{"formula": "Mo(110)-(2×1) with 0.5 ML of O in threefold hollow sites", "case": "surface Mo atom (bonded to O and 10 Mo, and to 2 C of the adsorbate; 0.9 Å below the adsorbate-free surface's top heavy atom) beside intact adsorbed RuCpEt(CO)2, surface coverage 0.89 nm⁻²", "xc": "r2SCAN ΔSCF on r2SCAN+rVV10 geometries", "remark": "its lab check passed, but had no case like this", "Mo 3d5/2 core-level binding energy (CLBE, Fermi-level reference, aligned to one measured peak) [eV]": 228.29, "XPS chemical shift of Mo 3d5/2 from the substrate component [eV]": 0.39, "Mo 3d5/2 CLS in the initial-state approximation, relative to the substrate peak [eV]": 0.55, "final-state (screening) contribution to the Mo 3d5/2 binding energy shift from the substrate line [eV]": -0.16}
{"formula": "bare NiAl(110)", "case": "Mo atom (bonded to 6 F, and to Ni of the surface) of intact adsorbed MoF6, coverage 1.08 per nm²", "xc": "r2SCAN ΔSCF on r2SCAN+rVV10 geometries", "remark": "its lab check passed, but had no case like this; partly dissociated, with a bond stretched by over 18%; its calibration, in a metal, may not carry over; about the mean of a spin-split line; less sure for a transition metal in a compound", "Mo 3d5/2 core-level binding energy (CLBE, Fermi-level reference, aligned to one measured peak) [eV]": 229.77}